First-principles data

thallium tin bromide (Tl2SnBr6) (Fm-3m) | SevenNet-l3i5 (machine-learned potential) | lowest ω_opt(Γ) (< 0 if imaginary) -33.03 cm^-1
Ga4AlN2As3 (R3m) | PET-MAD-S 1.6 (machine-learned potential) | lowest ω_opt(Γ) (< 0 if imaginary) 50.36 cm^-1
PbGeAs2 (Fdd2) | PET-OMat-S (machine-learned potential) (remark: doubtful: it relaxed to a cell whose proportions differ from the given one's by over 8%) | lowest ω_opt(Γ) (< 0 if imaginary) 37.42 cm^-1
MgVO3 (Cmcm) | SevenNet-0 (machine-learned potential) | lowest ω_opt(Γ) (< 0 if imaginary) 79.35 cm^-1
barium silver aluminum selenide (BaAg2AlSe4) (I222) | PET-OMat-S (machine-learned potential) | lowest ω_opt(Γ) (< 0 if imaginary) 28.12 cm^-1
rhenium silicide (Re3Si) (Pm-3n) | HISS | lowest ω_opt(Γ) (< 0 if imaginary) -61.07 cm^-1
KYHfTiO6 (F-43m) | DFT (PBEsol) | lowest ω_opt(Γ) (< 0 if imaginary) -285.3 cm^-1
lutetium iron gallium carbide (Lu2FeGaC) (P4/mmm) | HSE06 hybrid DFT | lowest ω_opt(Γ) (< 0 if imaginary) 44.57 cm^-1
intermetallic Y2TiHf3Ir6 (Immm) | MACE-MPA-0 (machine-learned potential) | lowest ω_opt(Γ) (< 0 if imaginary) 41.84 cm^-1
Hf2S2TeSe (Imm2) | PET-MAD-S 1.6 (machine-learned potential) | lowest ω_opt(Γ) (< 0 if imaginary) 53.46 cm^-1
Hf2Nb2WC5 (R3m) | MACE-MPA-0 (machine-learned potential) | lowest ω_opt(Γ) (< 0 if imaginary) 59.60 cm^-1
Hf3PtS7Se (P3m1) | MACE-MPA-0+D3(BJ) (machine-learned potential) | lowest ω_opt(Γ) (< 0 if imaginary) 14.79 cm^-1
intermetallic MgYPd (Pnma) | PET-OMat-S (machine-learned potential) | lowest ω_opt(Γ) (< 0 if imaginary) 62.80 cm^-1
cobalt scandium oxide (CoSc2O) (R-3m) | HSE06 hybrid DFT | lowest ω_opt(Γ) (< 0 if imaginary) 139.4 cm^-1
magnesium metagermanate (P4mm) | rev-vdW-DF2 | lowest ω_opt(Γ) (< 0 if imaginary) -68.36 cm^-1
lithium hexafluoroplumbate (R3) | PET-MAD-S 1.6 (machine-learned potential) | lowest ω_opt(Γ) (< 0 if imaginary) 128.8 cm^-1
CB4Cl6O (R3m), at 0.5 GPa | rVV10 | lowest ω_opt(Γ) (< 0 if imaginary) 34.66 cm^-1
PtS (P42/mmc), +1.5% biaxial strain in the (001) plane, other dimensions held | PET-OMAD-S (machine-learned potential) | lowest ω_opt(Γ) (< 0 if imaginary) 99.08 cm^-1
intermetallic TiIr2 (Fd-3m) | PET-MAD-S 1.6 (machine-learned potential) | lowest ω_opt(Γ) (< 0 if imaginary) -111.4 cm^-1
C16H10ZnN4O2 (P-1), at 3 GPa | r2SCAN+D3(BJ) | lowest ω_opt(Γ) (< 0 if imaginary) -47.85 cm^-1
SrAl2TiO6 (R32) | SevenNet-l3i5 (machine-learned potential) | lowest ω_opt(Γ) (< 0 if imaginary) -316.2 cm^-1
potassium uranium fluoride (KUF6) (R-3) | DFT (PBEsol) | lowest ω_opt(Γ) (< 0 if imaginary) 58.25 cm^-1
zirconium niobium oxide (ZrNbO4) (I-4m2) | SevenNet-l3i5 (machine-learned potential) | lowest ω_opt(Γ) (< 0 if imaginary) 95.44 cm^-1
GaBN2 (P-6m2) | rev-vdW-DF2 | lowest ω_opt(Γ) (< 0 if imaginary) -189.7 cm^-1